First-principles data

## PdAuZn intermetallic [I4mm, no. 107], +2.25% (001) biaxial strain
DFT (PBEsol) results
average volume per atom: 14.9 A^3/atom

## TiOs2Pb intermetallic [Fm-3m, no. 225]
rSCAN results
average volume per atom: 16.3 A^3/atom

## BaMg6Al2 intermetallic [P4/mmm, no. 123]
PET-MAD-S 1.6 (machine-learned potential) results
average volume per atom: 25.2 A^3/atom

## AlB2N3 [Cmc2_1, no. 36], under 12 GPa pressure
DFT (PBEsol) results
average volume per atom: 6.9 A^3/atom

## Pb3Ge2S2Se3 [R3m, no. 160]
HSE06 hybrid DFT results
average volume per atom: 25.7 A^3/atom

## Ba3CaZn4Ge4 (barium calcium zinc germanide) [C2/m, no. 12]
HSE06 hybrid DFT results
average volume per atom: 26.6 A^3/atom

## Pt2Cu5Ni intermetallic [I4/mmm, no. 139]
PET-OMAD-S (machine-learned potential) results
average volume per atom: 12.2 A^3/atom

## NbSi2C3 [I-4m2, no. 119]
AM05 results
average volume per atom: 11.6 A^3/atom